First-principles data

Compound & Space group & Case & Theory & Ionization potential (IP) [eV] \\
\hline
Cl₄Cs₂Yb & #139 & (100) face, 5.3 Å film & PBEsol & 1.97 \\
ordered InP₀.₂As₀.₈ & #44 & (100) face, 4.3 Å film & WC & 5.16 \\
ordered In₀.₂₅Al₀.₇₅P₀.₅Sb₀.₅ & #156 & (112̄0) face, 4.2 Å film & SCAN+rVV10 & 5.67 \\
Cl₆CsHgIn & #149 & (112̄0) face, 6.8 Å film & r2SCAN & 7.80 \\
ScIrO4 & P21/c & (001) surface, 7.0 Å film & WC & 5.82 \\
ordered ZnS₀.₂₅Se₀.₇₅ & #8 & (010) face, 3.9 Å film & r2SCAN & 6.12 \\
AlGa₂Sb₃ & #186 & (101̄0) face, 11.2 Å film & PBEsol & 4.60 \\
BrNdS & #14 & (010) face, 10.5 Å film & PBEsol & 3.62 \\
ordered InP₀.₇₅Sb₀.₂₅ & - & (11-20) film, about 11 Å thick ({110} on the underlying cubic axes), with Bi for the outermost Sb & PBEsol & 4.76 \\
ordered In₀.₅Ga₁.₅NAs & #8 & (010) face, 3.6 Å film & HSE06 & 5.78 \\
CdHg2Se2Te & Cmc21 & (100) surface, 13.2 Å film & vdW-DF2 & 5.57 \\
Mg₂RaS₃ & #71 & (010) face, 13.0 Å film & HSE06 & 5.35 \\